Calculated properties

HSE06 hybrid DFT gives an O vacancy near the interface of orthorhombic Hf₀.₅Zr₀.₅O₂(100) on amorphous SiO₂ (1.9 Å into the amorphous SiO2 from interface 1) (remark: one site in one model; shallow levels aren't counted; the defect moves or rebonds away from this site; a nearby site is lower; a lower state of another sort isn't counted) a lowest-formation-energy charge state at the VBM of orthorhombic Hf₀.₅Zr₀.₅O₂ of 2 e and a stable charge q for EF at the CBM of orthorhombic Hf₀.₅Zr₀.₅O₂ of 0.00 e.
HISS predicts that an O vacancy near the interface of orthorhombic Hf0.5Zr0.5O2(100) on amorphous Al2O3 (3.3 Å into the orthorhombic Hf0.5Zr0.5O2 from interface 1, at a site bonded to 1 Hf + 2 Zr) (remark: one site in one model; shallow levels aren't counted) has a lowest-formation-energy charge state at the VBM of orthorhombic Hf₀.₅Zr₀.₅O₂ of 2 e and a stable charge q for EF at the CBM of orthorhombic Hf₀.₅Zr₀.₅O₂ of -2 e.